DFT results

## AsCrSe (P2_13, No. 198), neutral H interstitial, 24 atoms per supercell, pure elements as reference
DFT-HSE06 results
formation energy: 1.3 eV

## AsBi6Sb3Se4 (P1, No. 1)
PET-MAD-S 1.6 (machine-learned potential) results
transverse speed of sound in a polycrystal: 1.450 km/s
elastic Debye temperature: 152.0 K

## YMnCo4 intermetallic (F-43m, No. 216), neutral Y-on-Mn antisite defect, 24-atom supercell
DFT-r2SCAN results
density of states within about 0.4 eV of the Fermi level: 0.751 states/eV per atom
spin polarisation near the Fermi level: -57.38 %
net spin moment of the cell: 34.49 μB
largest spin moment on one atom: 3.948 μB

## Al2Ga3Sb3Se3 (Pmm2, No. 25)
MS0 results
remark: doubtful: it includes the strain energy of another functional's geometry
formation energy: -0.4 eV per atom